reaction Cu(CH3)* → Cu* + CH3* on Al-terminated θ-CuAl2(001); rev-vdW-DF2 (remark: this method missed its lab check; the saddle has no imaginary mode on a rigid slab); activation barrier from the adsorbed reactant 0.31 eV